Ba2SrPbF4Cl2I2 (Pm) by PBE+D3(BJ) (remark: doubtful) → electron effective mass 1.13 electron masses
Ba2ZnSb2 (C2/c), Cd-for-Zn substitution, 1 in every 6 substituted by PBEsol → substitution energy 0.12 eV